DFT (r2SCAN) gives Ba3CaRe2N6 in No. 164 a shortest Re–N bond length of 1.78 angstrom, a shortest Ca–N bond length of 2.45 angstrom and a shortest Ba–N bond length of 2.78 angstrom.